HgPbSTe (R3m) by r2SCAN -> calculated density 6.725 g/cm^3, mean NN distance 2.779 Å, lattice parameter along the a axis 4.296 Å, lattice parameter c 26.29 Å, average distance from the Pb site to its first coordination shell 3.014 Å
TaTiNi2 (P4/mmm) by r2SCAN -> calculated density 10.39 g/cm^3, mean NN distance 2.627 Å, lattice parameter along the a axis 4.449 Å, lattice parameter c 2.797 Å, average nearest-neighbor distance at the 8-coordinate Ni site 2.627 Å
W4IrRh3 (Fmm2) by r2SCAN -> calculated density 17.39 g/cm^3, mean NN distance 2.713 Å, lattice parameter along the a axis 5.505 Å, cell length b 8.890 Å, lattice parameter c 9.648 Å, average nearest-neighbor distance at the 12-coordinate Rh site 2.755 Å
SnSi2O6 (C222), C222 order with 33% unlike pairs by r2SCAN -> calculated density 3.151 g/cm^3, mean NN distance 1.682 Å, lattice parameter along the a axis 5.149 Å, cell length b 9.116 Å, lattice parameter c 12.17 Å
LaScPtFeZn4 (Amm2) by r2SCAN -> calculated density 7.923 g/cm^3, mean NN distance 2.608 Å, lattice parameter along the a axis 7.326 Å, cell length b 4.098 Å, lattice parameter c 9.722 Å, average nearest-neighbor distance at the 9-coordinate Fe site 2.643 Å
C16H4F6P2Te2 (P-1) by r2SCAN+D3(BJ) -> calculated density 2.598 g/cm^3, mean NN distance 1.362 Å, lattice parameter along the a axis 4.062 Å, cell length b 6.221 Å, lattice parameter c 16.17 Å, average nearest-neighbor distance at the 2-coordinate Te site 2.073 Å
InBi (P-6m2) by r2SCAN -> calculated density 9.034 g/cm^3
LaPd (P63/mmc) by r2SCAN -> calculated density 7.579 g/cm^3, mean NN distance 2.962 Å, lattice parameter along the a axis 4.640 Å, lattice parameter c 5.766 Å, average nearest-neighbor distance at the 8-coordinate Pd site 3.002 Å
Ag5Cu2Au (Pm) by r2SCAN -> calculated density 11.18 g/cm^3, mean NN distance 2.696 Å
MoCoGe (P63mc), under 6 GPa pressure by r2SCAN -> calculated density 9.615 g/cm^3, mean NN distance 2.418 Å, minimum distance from Mo to any other atom 2.524 Å
Hf4BP3 (Pm-3m) by r2SCAN -> calculated density 10.05 g/cm^3, mean NN distance 2.566 Å, lattice parameter along the a axis 5.131 Å, average nearest-neighbor distance at the 6-coordinate P site 2.566 Å
V8Cr (I4/mmm) by r2SCAN -> calculated density 6.514 g/cm^3, mean NN distance 2.539 Å, lattice parameter along the a axis 8.904 Å, lattice parameter c 2.955 Å, average nearest-neighbor distance at the 14-coordinate V site 2.740 Å
Sc4PtZnAlGa (R3m) by r2SCAN -> calculated density 5.972 g/cm^3, mean NN distance 2.804 Å, lattice parameter along the a axis 4.710 Å, lattice parameter c 23.32 Å, average nearest-neighbor distance at the 8-coordinate Pt site 2.884 Å
TlAu2Sb (P4/mmm) by PBEsol -> calculated density 12.91 g/cm^3, mean NN distance 2.844 Å, lattice parameter along the a axis 4.021 Å, lattice parameter c 5.727 Å, average nearest-neighbor distance at the 6-coordinate Tl site 2.850 Å
lanthanum orthoniobate (I41/amd) by HSE06 -> calculated density 4.997 g/cm^3, mean NN distance 1.939 Å, lattice parameter along the a axis 7.574 Å, lattice parameter c 6.856 Å, average nearest-neighbor distance at the 4-coordinate Nb site 1.837 Å; vs measured: LaNbO4 (monoclinic, C2/c): density = 5.906 g/cm³ (powder, X-ray density, XRD unit cell)
Pb4TaNbO9 (P3c1) by r2SCAN -> calculated density 8.242 g/cm^3, mean NN distance 2.071 Å, lattice parameter along the a axis 5.931 Å, lattice parameter c 16.49 Å, average distance from the Pb site to its first coordination shell 2.676 Å
zirconium(IV) selenide (R-3m) by r2SCAN+D3(BJ) -> calculated density 5.330 g/cm^3, mean NN distance 2.690 Å, lattice parameter along the a axis 3.787 Å, lattice parameter c 37.50 Å, average nearest-neighbor distance at the 3-coordinate Se site 2.690 Å; vs measured: ZrSe2 (hexagonal, P-3m1): density = 5.48 g/cm³
Al5GaSb5As (P1) by HSE06 -> calculated density 4.372 g/cm^3, mean NN distance 2.585 Å, lattice parameter along the a axis 6.080 Å, cell length b 7.446 Å, lattice parameter c 8.604 Å, average nearest-neighbor distance at the 4-coordinate Sb site 2.662 Å
Li2CuAsS4 (Pc) by r2SCAN -> calculated density 2.969 g/cm^3, mean NN distance 2.256 Å, lattice parameter along the a axis 6.219 Å, cell length b 6.498 Å, lattice parameter c 9.941 Å, lattice parameter β (conventional cell) 128.6 °
RbRhS2 (R-3m) by PBEsol -> calculated density 5.140 g/cm^3, mean NN distance 2.592 Å, lattice parameter along the a axis 3.697 Å, lattice parameter c 20.67 Å, average nearest-neighbor distance at the 6-coordinate Rb site 3.182 Å
LaYLiAl (P4mm) by r2SCAN -> calculated density 4.063 g/cm^3, mean NN distance 3.182 Å, lattice parameter along the a axis 3.668 Å, lattice parameter c 7.950 Å, average nearest-neighbor distance at the 13-coordinate Li site 3.475 Å
Hf2Nb3AlN6 (Amm2) by r2SCAN -> calculated density 9.637 g/cm^3, mean NN distance 2.180 Å, lattice parameter along the a axis 5.427 Å, cell length b 3.000 Å, lattice parameter c 15.81 Å, average nearest-neighbor distance at the 6-coordinate Al site 2.145 Å
KGa6 (Pm-3m) by r2SCAN -> calculated density 3.531 g/cm^3, mean NN distance 2.640 Å, lattice parameter along the a axis 5.992 Å, average nearest-neighbor distance at the 5-coordinate Ga site 2.531 Å
ordered ZnPbS0.5SeTe0.5 (Amm2) by HSE06 -> calculated density 5.876 g/cm^3, mean NN distance 2.595 Å, lattice parameter along the a axis 4.291 Å, cell length b 8.485 Å, lattice parameter c 13.39 Å, average nearest-neighbor distance at the 4-coordinate Pb site 2.961 Å